* TiN [Fm-3m], A step (close-packed, with a square microfacet) on the Ti-ended (111) surface, unreconstructed, one layer high, from the vicinal (113) surface with terraces 4.3 Å wide, second lowest-energy edge termination in PBEsol at midway chemical potentials, whose least coordinated atom is Ti with 3 neighbours, with 0.33 more N atoms per period than the crystal and its terraces would have, for the N atom with 5 neighbours within 2.53 Å: PBEsol atomic shift from the bulk-truncated position perpendicular to the vicinal plane (positive toward the vacuum) 0.08 Å, mean bond strain with respect to the bulk crystal -1.7 %